Simulation summary

When MgZr2Cu6 (P6/mmm) is calculated with DFT (r2SCAN), the bulk elastic modulus is 111 GPa.
We ran DFT (r2SCAN) on SrRu2As2 (I4/mmm) and found that its average QTAIM charge of Sr is 1.45 e, its average QTAIM charge of Ru is -0.25 e and its average QTAIM charge of As is -0.47 e.
When Pt5Y (#65) is calculated with DFT (r2SCAN), the theoretical fundamental gap including spin–orbit effects is 0.00 eV.
When Zn5Cu4Y2 (#71) is calculated with DFT (r2SCAN), the imaginary dielectric function ε2 (interband only) at 0.5 eV is 107, the imaginary dielectric function ε2 (interband only) at 0.75 eV is 72, the imaginary dielectric function ε2 (interband only) at 1 eV is 41, the imaginary dielectric function ε2 (interband only) at 1.25 eV is 30, the imaginary dielectric function ε2 (interband only) at 1.5 eV is 27 and the imaginary dielectric function ε2 (interband only) at 2 eV is 14.
We ran r2SCAN+rVV10 shifted to the HSE06 gap on Ca(OH)Br (C2/m) and found that its absorption threshold for vertical transitions at α = 1 μm⁻¹ is 6.02 eV, its theoretical energy difference ΔE (absorption onset minus band gap) is 0.06 eV, its absorption threshold for vertical transitions at α = 10 μm⁻¹ is 6.80 eV, its 589 nm absorption coefficient due to k-conserving transitions is 0.00 per μm and its η_max of an ideal 0.5 μm thick solar cell (direct transitions only) is 0.0 %.
When mitrofanovite Pt3Te4 is calculated with r2SCAN+rVV10, the ωp is 4.47 eV, the r.m.s. Fermi speed is 7.77 ×10⁵ m/s, the figure of merit ρ0λ is 19.8 ×10⁻¹⁶ Ω m², the minimum plasma frequency is 3.06 eV, the maximum plasma frequency is 5.03 eV and the ρ0λ along the best axis is 15.8 ×10⁻¹⁶ Ω m².
When Ga3Au6La2 (#167) is calculated with DFT (r2SCAN), the average Bader volume per La atom is 21.6 Å3, the average Bader volume per Au atom is 23.0 Å3 and the average Bader volume per Ga atom is 14.3 Å3.
We ran r2SCAN+U on BaY2CuO5 (Pnma) and found that its O 2p electron count per atom (filled states) is 5.1 and its band center ε_2p − E_VBM of occupied O states is -1.90 eV.
We ran DFT (r2SCAN) on La2Rh5InB2 (P4/mbm) and found that its imaginary dielectric function ε2 (interband only) at 3 eV is 14 and its imaginary dielectric function ε2 (interband only) at 5 eV is 13.
When Au2MgSrLi (#119) is calculated with DFT (r2SCAN), the optical absorption per unit volume of a small spherical particle in water between 400 and 700 nm is 38 μm²/μm³ and the optical absorption per unit volume of a small spherical particle in water between 700 and 1350 nm is 5.6 μm²/μm³.
When Tl2ScF5 (C2/c) is calculated with DFT (r2SCAN), the average Bader volume per Tl atom is 28.9 Å3, the average Bader volume per Sc atom is 8.2 Å3 and the average Bader volume per F atom is 15.4 Å3.
We ran DFT (r2SCAN) on La2Au4Ge3Sb (P-4m2) and found that its average Bader volume per La atom is 22.9 Å3, its average Bader volume per Au atom is 24.0 Å3, its average Bader volume per Ge atom is 18.4 Å3 and its average Bader volume per Sb atom is 24.4 Å3.